Computed values

Within r2SCAN, Cd4SSe2Te (R3m) (remark: without LO-TO splitting) is found to have a highest zone-center phonon of 269 cm-1.